First-principles data

ZrCo6Ge6 (space group P6/mmm), r2SCAN-relaxed structure; r2SCAN+SOC; ballistic conductance per area (across the (0001) plane): 0.753 ×10¹⁵ S/m²; ballistic conductance per area (across the (10-10) plane): 0.306 ×10¹⁵ S/m²; ballistic conductance per area (across the (11-20) plane): 0.310 ×10¹⁵ S/m²; ballistic conductance per area (across the (10-11) plane): 0.459 ×10¹⁵ S/m²
free pair of neutral titanium and tin atoms, lowest-energy electronic solution found, classical scattering integral over the repulsive part of the pair potential, energy as E_CM; scalar-relativistic LDA (remark: not checked against measurements); momentum-transfer cross section (at 100 eV): 4.51 Å²; momentum-transfer cross section (at 300 eV): 2.73 Å²; momentum-transfer cross section (at 1000 eV): 1.42 Å²; momentum-transfer cross section (at 3000 eV): 0.731 Å²
one Al atom on free-standing monolayer 1H-MoSe2 with a vacancy of one Mo and all its six Se neighbours; rev-vdW-DF2 on r2SCAN+rVV10 geometries (remark: the same calculation in r2SCAN+rVV10 missed its lab check; the empty opening is metastable); binding energy (at its deepest site, against the free atom, positive if bound): 5.89 eV; energy relative to an adatom on the pristine sheet (at its deepest site): -4.63 eV
gas-phase dissociative electron attachment e⁻ + SiMe2(OEt) → SiMe2⁻ + OEt; B2GP-PLYP-D3(BJ)//ωB97X-D3(BJ) (remark: not checked against measurements; a structure keeps a stray imaginary mode); thermochemical threshold energy at 0 K: 3.41 eV
sublimation Ir2(cod)2(OEt)2(s) → Ir2(cod)2(OEt)2(g), molecular crystal, space group P2/c, Z = 2 in the primitive cell; PBE0-D4//rev-vdW-DF2 (remark: the same calculation in rev-vdW-DF2 missed its lab check on differences between like compounds); static sublimation energy (no vibrations): 134.0 kJ/mol; sublimation enthalpy at 298 K (estimated as the static energy minus 2RT): 129.0 kJ/mol; D4 dispersion part of the static sublimation energy: 157.5 kJ/mol
parallel-plate capacitor of wurtzite-type Al0.75Sc0.25N(0001) with both Mo(110) plates grounded, 8 cation layers thick, ordered alloy with zigzag minority-cation chains, bcc Mo strained to match the film, abrupt interfaces, single domain; r2SCAN+rVV10 (remark: not checked against measurements); lower principal strain of the electrode to fit the film (positive if tensile): -6.3 %; higher principal strain of the electrode to fit the film (positive if tensile): -0.1 %
LaMgRh (space group Pnma), r2SCAN structure, axes b < a < c; PBEsol + Boltzmann transport with a constant mean free path (remark: the same calculation in r2SCAN missed its lab check; so anisotropic that a polycrystal's value can lie far from the mean); apparent carrier density from the size of the mean Hall coefficient at 295 K: 1.75 ×10²² cm⁻³; Hall mobility at 295 K per nm of mean free path: 1.30 cm²/(V s)
OH-terminated amorphous TiO2 (4.1 OH nm⁻²), HfCl4 adsorbed on a full inhibitor layer of (dimethylamino)trimethylsilane (bound by SiMe3(NMe2) + H* → SiC3H9* + C2H7N; 3.4 per nm²), A = 1.46 nm² per cell; transition-state theory on r2SCAN+rVV10 (remark: not checked against measurements; it binds more strongly between the inhibitors; one patch of a glass that a learned potential made; rates may be too high at low temperature; with estimated vibrations); log10 of the rate constant of molecular desorption in s⁻¹ (150 °C): 12.6
gas-phase HI activation by Ni(CO)3 through oxidative addition to yield NiHI(CO)3; transition-state theory with Eckart tunneling on r2SCAN-D4//ωB97X-D3(BJ) (remark: the same calculation in ωB97M-V missed its lab check on rates; one step's saddle wasn't found in DFT; may be far slower at low pressure); log10 of the rate constant in cm³ molecule⁻¹ s⁻¹ (100 °C, high-pressure limit): -15.0; log10 of the rate constant in cm³ molecule⁻¹ s⁻¹ (200 °C, high-pressure limit): -14.6; log10 of the rate constant in cm³ molecule⁻¹ s⁻¹ (300 °C, high-pressure limit): -14.4; log10 of the rate constant in cm³ molecule⁻¹ s⁻¹ (400 °C, high-pressure limit): -14.2
wurtzite ZnO (space group P63mc), N on O's site, charge -1, no free-carrier scattering, 1e20 defects/cm³; HSE06 (partly with r2SCAN force constants) + T-matrix and Boltzmann transport (remark: the same calculation in r2SCAN missed its lab check on dopants that give free carriers); mean phonon-defect scattering rate from the mass change alone (1.5 THz): 0.00064 ns⁻¹; mean phonon-defect scattering rate from the mass change alone (2 THz): 0.0019 ns⁻¹; mean phonon-defect scattering rate from the mass change alone (3 THz): 0.014 ns⁻¹; mean phonon-defect scattering rate from the mass change alone (4 THz): 0.015 ns⁻¹
non-crystalline SiO2 carrying 4.1 Si-CH3 terminations per nm² of surface, surface C atom (bonded to 3 H, and to C of the adsorbate; 1.6 Å below the adsorbate-free surface's top heavy atom) beside reacted MeCHO (turned into C3H7O (with CH3 from the slab, on Si)), at a coverage of 0.69/nm²; PBEsol ΔSCF on r2SCAN+rVV10 geometries (remark: its lab check passed, but had no case like this; one small patch, and a learned potential made the glass; other products may be lower); core-level C 1s binding energy (from the vacuum level of the adsorbate-free surface, calibrated to one measured line): 289.28 eV
gas-phase dissociative ionization e⁻ + Sb(OMe)3 → Sb(OMe)2⁺ + OCH3 + 2 e⁻; CCSD(T)//ωB97X-D3(BJ) (remark: not checked against measurements); thermochemical threshold energy at 0 K: 10.31 eV
polar orthorhombic (Pca21) ZrO2 with Gd on 6.25% of the cation sites and compensating vacancies on 1.56% of the O sites, single-domain (111) epitaxial film at -2% in-plane biaxial strain, single Zr30Gd2O63 SQS, 1 ∥ long axis, 3 ∥ polarization defined relative to the fluorite phase; PBEsol (remark: not checked against measurements; the polar phase is strongly distorted); piezoelectric constant d33,f of a clamped film (along its normal): 0.58 pm/V
adsorbed CH2CN on Mo(110); rev-vdW-DF2 (remark: this method missed its lab check); formation energy (against CH4(g), NH3(g) and H2(g)): 1.12 eV
polar o-phase of ZrO2 (Pca2₁), stress-free, lowest unconstrained path found for polarization reversal in 32 formula units; PBEsol (remark: not checked against measurements; its saddle is one of uniform reversal); switching barrier: 41.6 meV per formula unit
OH-terminated amorphous Al2O3 (7.2 OH nm⁻²), trimethylaluminium adsorbed on a full inhibitor layer of bis(dimethylamino)dimethylsilane (bound by SiMe2(NMe2)2 + H* → SiC4H12N* + C2H7N; 1.8 per nm²), A = 1.11 nm² per cell; ωB97M-V//r2SCAN+rVV10 (remark: not checked against measurements; one patch of a glass that a learned potential made; the slab has a lower form); molecular adsorption energy (negative if bound): -1.67 eV
the gas-phase reaction AlH2(N(CH3)2) → AlH3 + CH3NCH2; rev-vdW-DF2//PBE0-D3(BJ) (remark: the same calculation in ωB97M-V missed its lab check); reaction enthalpy at 298 K: 184.1 kJ/mol
amorphous In-Ga-Zn oxide (In:Ga:Zn = 5:1:6), O atom (bonded to 1 In and 3 Zn; 3.45 Å from the defect) at an O vacancy (charge 0; the missing O was bonded to 2 In, 1 Ga and 1 Zn; nearest metals Ga at 1.6 Å, In at 1.8 Å, Zn at 2.3 Å, In at 2.7 Å and In at 3.5 Å); LAK on r2SCAN geometries (remark: such values missed their lab check; a learned potential made the glass); quadrupole coupling C_Q of ¹⁷O: -1.06 MHz
amorphous-phase Ta2O5, one Ar atom, deepest energy well in a single cell, centered 2.51 Å from the closest atom of the undisturbed matrix, with a closest contact of 2.74 Å between Ar and O; rev-vdW-DF2 on r2SCAN+rVV10 geometries (remark: not checked against measurements; a learned potential made the glass); solution energy (from the free gas, negative if bound): 0.39 eV
P_In defect in a free-standing InSe monolayer; r2SCAN+rVV10; most stable charge with Fermi level in mid gap: 0.00 e
neutral complex [NiF(OH)(H2O)4] in water, octahedrally coordinated, triplet spin state; B3LYP-D4/C-PCM with no outer waters; highest harmonic wavenumber: 3832 cm-1
amorphous In-Ga-Zn oxide (In:Ga:Zn = 10:1:1), O atom (bonded to 3 In and 1 Ga; 2.61 Å from the defect) at an O vacancy (charge +2; the missing O was bonded to 3 In; nearest metals In at 1.9 Å, In at 2.2 Å, In at 2.6 Å, In at 3.5 Å and In at 3.7 Å); HSE06 on r2SCAN geometries (remark: such values missed their lab check; a learned potential made the glass; the structure isn't a minimum in HSE06; includes a lasting rearrangement of the glass); quadrupole coupling C_Q of ¹⁷O: 2.77 MHz
4H-silicon carbide, Mn incorporated on the Si sublattice (MnSi), 4H polytype, charge 0, spin 3/2, on the hexagonal site of Si, about C3v symmetry, nucleus: C with 4 Si at 1.88 to 1.89 Å, 4.77 Å from the atom with the most spin, mean of 3 alike; HSE06 (remark: may be spin-contaminated); isotropic ¹³C hyperfine coupling a: 1.84 MHz; axial ¹³C hyperfine coupling b (A∥ = a + 2b): 0.20 MHz; net spin on the atom (in its Voronoi cell): 0.001 electrons; net s spin on the atom (in its PAW sphere): 0.001 electrons
amorphous In-Ga oxide (In:Ga = 1:1), Ga atom (bonded to 5 O at 1.90 to 1.99 Å), defect-free, quenched sample 2; HSE06 on r2SCAN geometries (remark: such values missed their lab check; a learned potential made the glass); quadrupole coupling C_Q of ⁷¹Ga: 14.3 MHz
antimonselite (antimony selenide), Ga incorporated on the Sb sublattice (GaSb), 4c site, 5-fold coordinated by selenium, average site–Se distance 2.84 Å; HSE06; distance from the Ga atom to its nearest neighbour, Se (charge 0): 2.38 Å; displacement of the Ga atom from the lattice site (charge 0): 0.79 Å; distance from the Ga atom to its nearest neighbour, Se (charge -2): 2.79 Å; displacement of the Ga atom from the lattice site (charge -2): 0.33 Å
baddeleyite-type hafnium oxide, defect pair of C incorporated on the O sublattice and an O monovacancy (CO–VO), charge -1, spin 1/2, on the O site with 4 Hf at a mean 2.20 Å and the O site with 3 Hf at a mean 2.08 Å, about C1 symmetry, nucleus: C with 4 Hf at 2.09 to 2.17 Å, part of the defect, 4.36 Å from the atom with the most spin; r2SCAN on HSE06 geometries; net spin on the atom (in its Voronoi cell): 0.059 electrons
gas-phase reaction ZnCl2 → ZnCl + Cl; a collision-limit estimate on r2SCAN-D4//PBE0-D3(BJ) (remark: not checked against measurements); log10 of an upper bound on the high-pressure rate constant in s⁻¹ (200 °C): -30.0; log10 of an upper bound on the high-pressure rate constant in s⁻¹ (300 °C): -21.8; log10 of an upper bound on the high-pressure rate constant in s⁻¹ (400 °C): -16.1
near-interface Ga dangling bond with three N back-bonds at Si3N4 on both polar faces of GaN, 0.6 Å into the GaN from interface 1, the Ga face, (0001), of GaN against Si3N4, total charge 0, reaction: Ga• + H2O → Ga-OH + H; r²SCAN (remark: one path at one site in one model; the bonds that change differ from those named; the released atom ends up bonded, not free; only H's modes are counted; not checked against measurements); zero-point correction to the forward barrier (with hydrogen): -0.245 eV; zero-point correction to the forward barrier (with deuterium): -0.173 eV; zero-point correction to the reverse barrier (with hydrogen): -0.216 eV; zero-point correction to the reverse barrier (with deuterium): -0.153 eV; zero-point correction to the reaction energy (with hydrogen): -0.029 eV; zero-point correction to the reaction energy (with deuterium): -0.021 eV
single C_Si defect 4.4 Å beneath the Si-terminated t-WSi2(112) surface; rev-vdW-DF2; height of C above the clean surface's top atoms: -4.82 Å; displacement of C from the lattice site: 0.71 Å; distance from C to the nearest Si: 2.04 Å; distance from C to the nearest W: 2.22 Å; Bader charge of C: -1.29 e; largest displacement of a host atom: 0.27 Å
CN on N/Ru(0001) at an N precoverage of 3.9 atoms/nm², in-plane cell area 1.02 nm²; r2SCAN+rVV10//rev-vdW-DF2 (remark: the same calculation in rev-vdW-DF2 missed its lab check on clean surfaces; the search may have missed a lower arrangement of the layer); formation energy (against CH4(g), NH3(g) and H2(g)): 2.41 eV; change in adsorption energy from the clean surface (positive if weaker): 0.59 eV
amorphous InGaZnO4 of low density (5.24 g/cm³), O atom (bonded to 2 In and 1 Ga; 2.81 Å from the defect) at an O vacancy (charge +2; the missing O was bonded to 2 Ga and 1 Zn; nearest metals Zn at 2.3 Å, Ga at 2.5 Å, Ga at 2.7 Å, In at 3.3 Å and Ga at 3.8 Å); r²SCAN (remark: not checked against measurements; a learned potential made the glass; includes a lasting rearrangement of the glass; without the cell's charged background, about 0.2 eV higher per unit of positive charge; with the core hole its sign may differ); initial-state O 1s binding-energy shift (relative to its element's mean in the defect-free film): -0.24 eV; initial-state O 1s binding-energy shift (relative to the same atom without the defect): -0.27 eV
NiCl2* on the Ni-terminated δ-Ni2Si(100) surface (axes b < a < c); optB88-vdW//rev-vdW-DF2 (remark: the same calculation in rev-vdW-DF2 missed its lab check on binding energies); harmonic free energy of adsorption at 10 Pa (200 °C): -2.48 eV; harmonic free energy of adsorption at 10 Pa (300 °C): -2.21 eV; harmonic free energy of adsorption at 10 Pa (400 °C): -1.95 eV